harmonic transition-state theory on rev-vdW-DF2 predicts that CH2CHCHCH(a) → CH2CHCCH(a) + H(a) on the Ru(10-15) facet (remark: this method missed its lab check on barriers) has a log10 of the rate constant of the forward reaction in s⁻¹ at 200 °C of 9.8, a log10 of the rate constant of the forward reaction in s⁻¹ at 300 °C of 10.3, a log10 of the rate constant of the forward reaction in s⁻¹ at 400 °C of 10.8 and a log10 of the site-normalized backward rate constant in s⁻¹ at unit coverages, 300 °C of 5.6.
harmonic transition-state theory on r2SCAN+rVV10//rev-vdW-DF2 predicts that the Langmuir–Hinshelwood step MoCl5* + B* → MoCl4* + BCl* on the (110) surface of Mo precovered with 23.2 B per nm² (slab area 1.12 × 10⁻¹⁴ cm² per cell) (remark: the same calculation in rev-vdW-DF2 missed its lab check on clean surfaces' barriers; the barrier may be too low, as DFT didn't follow the whole path; DFT didn't follow the whole path) has a lg(kf/s⁻¹) at 200 °C, site-normalised, unit coverages of 8.5, a lg(kf/s⁻¹) at 300 °C, site-normalised, unit coverages of 9.2 and a lg(kf/s⁻¹) at 400 °C, site-normalised, unit coverages of 9.7.